DFT results

SOGGA gives HfZr2Zn3 in P4/mmm a formation enthalpy of -0.3 eV/atom. SevenNet-0 (machine-learned potential) gives Hf3Si4C7 in #160 a formation enthalpy of -0.2 eV/atom. PET-MAD-S 1.6 (machine-learned potential) predicts that AgBiF4 in I41/amd has a formation enthalpy of -2.1 eV/atom. r2SCAN gives BaAg2SiSe3S in #8 a formation enthalpy of -1.0 eV/atom. AM05 predicts that GaAl3P2Sb2 in #160 (remark: doubtful: it includes the strain energy of another functional's geometry) has a formation enthalpy of -0.2 eV/atom. HSE06 gives Rh2CoAl3 in #123 a formation enthalpy of -1.1 eV/atom. r2SCAN gives RuGe2 in #12 a formation enthalpy of -0.2 eV/atom. r2SCAN predicts that ScNaS2 in #166 has a formation enthalpy of -1.8 eV/atom. HSE06 predicts that In3AlP2Sb2 in #35 (remark: doubtful: it includes the strain energy of another functional's geometry) has a formation enthalpy of -0.3 eV/atom. r2SCAN predicts that Cs2Li2TiTe4 in C222 has a formation enthalpy of -1.2 eV/atom. optPBE-vdW predicts that CoAu2In2 in P3m1 has a formation enthalpy of 0.0 eV/atom. r2SCAN+rVV10 predicts that NbPt2S2Se4 in #156 has a formation enthalpy of -0.6 eV/atom.